Simulation summary

trigonal O2 Si1 (P3121, #152), α-quartz structure, (0001)[-12-10] shear, all other stress components relaxed by r²SCAN (remark: the indices depend on the axes' setting, which may be turned 180° about c from the usual one) -> length of the most stretched Si–O bond at 0% shear strain 1.613 Å, length of the most stretched Si–O bond at 1.4% shear strain 1.614 Å, length of the most stretched Si–O bond at 3.5% shear strain 1.617 Å, length of the most stretched Si–O bond at 7% shear strain 1.622 Å, length of the most stretched Si–O bond at 10.5% shear strain 1.627 Å